Calculated properties

r²SCAN predicts that an O atom (bonded to 3 Zn; 2.89 Å from the defect) at interstitial H (charge -1; as H on metal; nearest metals Zn at 1.6 Å, Zn at 1.7 Å, Zn at 2.9 Å, Zn at 3.1 Å and Ga at 3.2 Å) in a-GaZnO (Ga:Zn = 1:2) (remark: such values missed their lab check; a learned potential made the glass; usually not the lowest form at this charge) has a quadrupole coupling C_Q of ¹⁷O of 4.66 MHz and a field-gradient asymmetry η of 0.78.
r²SCAN molecular dynamics gives the Si PKA in SiO2 (α-quartz structure, PKA coordinated by 4 O, 180-atom supercell, T = 0 K, recoil direction ~3° from [11-20] and 56° from the direction to a bonded neighbor, impact parameter 0.3 Å to the Si atom 4.9 Å ahead, single trajectory at a PKA energy of 35.7 eV) a kinetic energy of the struck atom (at 415.09 fs) of 0.14 eV.
r²SCAN-D4/SMD//B3LYP-D4 with no outer waters and a literature proton hydration energy predicts that the reaction [B(C4H4O6)(OH)] + H2O ⇌ [B(C4H4O6)(OH)2]⁻ + H⁺ in aqueous solution (ligand, in any protonation state: L-tartrate) (remark: the same calculation in ωB97M-V/SMD missed its lab check; the method's mean absolute error on like measurements is 4.0 log units) has a pKa at 25 °C of -0.5.
r²SCAN predicts that an O atom (bonded to 2 Ga and 1 Zn; 3.56 Å from the defect) at an O vacancy with one H 2.6 Å away (charge -1; as H on metal; the missing O was bonded to 3 Ga; the metals nearest to the vacant site are Ga at 1.4 Å, Ga at 1.6 Å, Ga at 2.2 Å, Ga at 3.4 Å and Zn at 3.4 Å) in amorphous Ga-Zn oxide (Ga:Zn = 2:1) (remark: not checked against measurements; a learned potential made the glass; metals trap two of the electrons; without the cell's charged background, about 0.2 eV higher per unit of positive charge; with the core hole its sign may differ) has an initial-state O 1s binding-energy shift (relative to its element's mean in the defect-free film) of -0.31 eV and an initial-state O 1s binding-energy shift (relative to the same atom without the defect) of 0.02 eV.
r²SCAN+rVV10 predicts that a Cl atom (in Cl2Si; bonded to Si, and to Si of the surface) of the adsorbed product of the step SiCl3* → SiCl2* + Cl* (earlier: Si2Cl6 dissociates at its bond to SiCl3; SiCl3 = trichlorosilyl) on bare β-Si3N4(0001) (coverage 0.67 per nm²) (remark: the surface is metastable, as it has a lower form; the product may have lower forms) has a bond length Cl-Si of 2.31 Å, a bond length Cl-Si (to the surface) of 2.17 Å and a height above the adsorbate-free surface's top heavy atom of 1.5 Å.
HSE06 predicts that a pair made of a Zn atom occupying a Ga lattice site and an interstitial H atom in GaN (most stable geometry for each charge state) (remark: not checked against measurements) has a relaxation volume (charge 0) of 7.0 Å³, a slope of the formation energy with tensile biaxial strain in the (001) plane (charge 0) of -91 meV/% and a slope of the formation energy with tensile strain under uniaxial stress along [100] (charge 0) of -31 meV/%.
r²SCAN predicts that a pair made of Sn on a lattice site and an interstitial H atom in diamond (C) (charge +1, nearly C3v symmetry, local vibrational mode: the highest of 2, mainly a stretch of C-H) has a harmonic wavenumber of 3325 cm-1, a harmonic wavenumber (D in place of the defect's H) of 2438 cm-1 and a harmonic wavenumber (¹³C in place of ¹²C at a C 1.03 Å from the defect's H) of 3316 cm-1.
r²SCAN predicts that an O atom (bonded to 1 Ga and 3 Zn; 3.13 Å from the defect) at an O vacancy (charge +2; the missing O was bonded to 4 Zn; nearest metals Zn at 1.9 Å, Zn at 2.0 Å, Zn at 2.3 Å, Zn at 2.4 Å and Ga at 2.9 Å) in a-GaZnO (Ga:Zn = 1:5) (remark: such values missed their lab check; a learned potential made the glass) has a quadrupole coupling C_Q of ¹⁷O of -2.14 MHz and a field-gradient asymmetry η of 0.81.